Crystal & Case & Functional & Remark & Result \\
\hline
gaseous Mo(O)HCl & name: chlorohydridooxomolybdenum & ωB97M-V//ωB97X-D3(BJ) & - & change in the cation's energy on relaxing from the neutral's geometry (the cation is rearranged) -1.36 eV; change in the anion's energy on relaxing from the neutral's geometry -0.07 eV \\
gaseous iPrCpH & name: 1-isopropylcyclopentadiene & ωB97M-V//ωB97X-D3(BJ) & - & change in the cation's energy on relaxing from the neutral's geometry -0.22 eV \\
gaseous Mo(NH2) & name: amidomolybdenum & ωB97M-V//ωB97X-D3(BJ) & a structure keeps a stray imaginary mode & change in the cation's energy on relaxing from the neutral's geometry -0.10 eV; change in the anion's energy on relaxing from the neutral's geometry -0.05 eV \\
gaseous MoCp2Cl & name: chlorobis(cyclopentadienyl)molybdenum & ωB97M-V//ωB97X-D3(BJ) & a ground state's spin is unsure; spin-contaminated & change in the cation's energy on relaxing from the neutral's geometry -0.14 eV \\
gaseous SiH2FBr & name: bromofluorosilane & ωB97M-V//ωB97X-D3(BJ) & - & change in the cation's energy on relaxing from the neutral's geometry -0.29 eV \\
gaseous InH2(NEtMe) & name: (ethylmethylamido)dihydridoindium & ωB97M-V//ωB97X-D3(BJ) & - & change in the cation's energy on relaxing from the neutral's geometry -0.47 eV \\
gaseous Si2H6 & name: disilane & ωB97M-V//ωB97X-D3(BJ) & - & change in the cation's energy on relaxing from the neutral's geometry -0.97 eV \\
gaseous Co(CO)(NO)(PH3) & name: carbonyl(nitrosyl)(phosphine)cobalt & ωB97M-V//ωB97X-D3(BJ) & spin-contaminated; not a one-electron transition, so may not be a spectrum's first strong band & change in the cation's energy on relaxing from the neutral's geometry -0.44 eV \\
gaseous ZnCl(Me-amd) & name: chloro(N,N'-dimethylacetamidinato)zinc & ωB97M-V//ωB97X-D3(BJ) & - & change in the cation's energy on relaxing from the neutral's geometry -0.17 eV \\
gaseous NbEtCl4 & name: tetrachloro(ethyl)niobium & ωB97M-V//ωB97X-D3(BJ) & - & change in the cation's energy on relaxing from the neutral's geometry -1.38 eV; change in the anion's energy on relaxing from the neutral's geometry -0.39 eV \\
gaseous NbBr3 & name: niobium tribromide & ωB97M-V//ωB97X-D3(BJ) & - & change in the cation's energy on relaxing from the neutral's geometry -0.22 eV; change in the anion's energy on relaxing from the neutral's geometry -0.30 eV \\
gaseous Os(OH) & name: hydroxoosmium & ωB97M-V//ωB97X-D3(BJ) & - & change in the cation's energy on relaxing from the neutral's geometry -0.05 eV; change in the anion's energy on relaxing from the neutral's geometry -0.25 eV \\
gaseous MoBr2(CO) & name: dibromo(carbonyl)molybdenum & ωB97M-V//ωB97X-D3(BJ) & - & change in the cation's energy on relaxing from the neutral's geometry -0.50 eV; change in the anion's energy on relaxing from the neutral's geometry -0.27 eV \\
gaseous BH2(AsH3) & name: (arsine)dihydridoboron & ωB97M-V//ωB97X-D3(BJ) & the neutral has a lower form & change in the cation's energy on relaxing from the neutral's geometry -0.24 eV \\
gaseous CH2SH & name: sulfanylmethyl radical & ωB97M-V//ωB97X-D3(BJ) & - & change in the cation's energy on relaxing from the neutral's geometry -0.19 eV \\
gaseous RuMeCl & name: chloro(methyl)ruthenium & ωB97M-V//ωB97X-D3(BJ) & a ground state's spin is unsure & change in the cation's energy on relaxing from the neutral's geometry -1.04 eV; change in the anion's energy on relaxing from the neutral's geometry -0.10 eV \\
gaseous SiF3(OSiMe3) & name: trifluoro(trimethylsiloxy)silane & ωB97M-V//ωB97X-D3(BJ) & - & change in the cation's energy on relaxing from the neutral's geometry -1.02 eV \\
gaseous La(iPr-fmd)2 & name: bis(N,N'-diisopropylformamidinato)lanthanum & ωB97M-V//ωB97X-D3(BJ) & - & change in the cation's energy on relaxing from the neutral's geometry -0.23 eV \\
gaseous Ru(allyl)Cl(CO)3 & name: (allyl)tricarbonylchlororuthenium & ωB97M-V//ωB97X-D3(BJ) & - & change in the cation's energy on relaxing from the neutral's geometry -0.82 eV \\
gaseous FeCp(SiH3)(CO) & name: carbonyl(cyclopentadienyl)(silyl)iron & ωB97M-V//ωB97X-D3(BJ) & a ground state's spin is unsure & change in the cation's energy on relaxing from the neutral's geometry (the cation is rearranged) -1.06 eV \\
gaseous SiMe(NEt2) & name: (diethylamido)(methyl)silicon & ωB97M-V//ωB97X-D3(BJ) & - & change in the cation's energy on relaxing from the neutral's geometry -0.47 eV \\
gaseous WCp(CO)2(NO) & name: dicarbonyl(cyclopentadienyl)(nitrosyl)tungsten & ωB97M-V//ωB97X-D3(BJ) & - & change in the cation's energy on relaxing from the neutral's geometry -0.24 eV; change in the anion's energy on relaxing from the neutral's geometry -0.50 eV \\
gaseous CuS & name: copper monosulfide & ωB97M-V//ωB97X-D3(BJ) & - & change in the cation's energy on relaxing from the neutral's geometry 0.01 eV; change in the anion's energy on relaxing from the neutral's geometry -0.02 eV \\
gaseous OsO2Cl2 & name: dichlorodioxoosmium & ωB97M-V//ωB97X-D3(BJ) & - & change in the cation's energy on relaxing from the neutral's geometry -0.32 eV; change in the anion's energy on relaxing from the neutral's geometry -0.39 eV \\
gaseous InH2(OH2) & name: aquadihydridoindium & ωB97M-V//ωB97X-D3(BJ) & - & change in the cation's energy on relaxing from the neutral's geometry -1.27 eV; change in the anion's energy on relaxing from the neutral's geometry (the anion is in loosely held pieces) -0.99 eV \\
gaseous P2 & name: diphosphorus & ωB97M-V//ωB97X-D3(BJ) & - & change in the cation's energy on relaxing from the neutral's geometry -0.14 eV; change in the anion's energy on relaxing from the neutral's geometry -0.14 eV \\
gaseous ZrCl3(OSiH3) & name: trichloro(siloxo)zirconium & ωB97M-V//ωB97X-D3(BJ) & - & change in the cation's energy on relaxing from the neutral's geometry -0.77 eV; change in the anion's energy on relaxing from the neutral's geometry -0.75 eV \\
gaseous Nb(NtBu)Br2 & name: dibromo(tert-butylimido)niobium & ωB97M-V//ωB97X-D3(BJ) & - & change in the cation's energy on relaxing from the neutral's geometry -0.40 eV \\
gaseous Zn(MeCp)2 & name: bis(methylcyclopentadienyl)zinc & ωB97M-V//ωB97X-D3(BJ) & - & change in the cation's energy on relaxing from the neutral's geometry -0.32 eV \\
gaseous PdCp(NH2) & name: amido(cyclopentadienyl)palladium & ωB97M-V//ωB97X-D3(BJ) & - & change in the cation's energy on relaxing from the neutral's geometry -0.43 eV; change in the anion's energy on relaxing from the neutral's geometry (the anion is rearranged) -0.56 eV \\
gaseous NbMe3 & name: trimethylniobium & ωB97M-V//ωB97X-D3(BJ) & - & change in the cation's energy on relaxing from the neutral's geometry -0.58 eV; change in the anion's energy on relaxing from the neutral's geometry -0.31 eV \\
gaseous MoF2Cl2 & name: dichlorodifluoromolybdenum & ωB97M-V//ωB97X-D3(BJ) & - & change in the cation's energy on relaxing from the neutral's geometry -0.38 eV; change in the anion's energy on relaxing from the neutral's geometry -1.09 eV \\